Computed values

Compound  Symmetry  System  Functional  Remark  Result
hafnium ditelluride  P6_3mc  -  vdW-DF-cx  doubtful  DOS within ~0.4 eV of EF 0.222 states/eV per atom
Ba2LaZrO6  C2/m  neutral Zr-on-Ba antisite, 30-atom cell, from the pure elements  PBEsol  -  E_form -4.86 eV